DFT results

Within r2SCAN meta-GGA, substitutional phosphorus on the selenium site in cubic zinc(II) selenide (charge -1, atom: Se with 4 Zn at 2.44 to 2.50 Å, 4.0 Å from the defect) is found to have a QTAIM atomic charge of Se in the ground state of -0.80 e and a Se Bader charge variation ΔQ with respect to the perfect lattice of 0.00 e.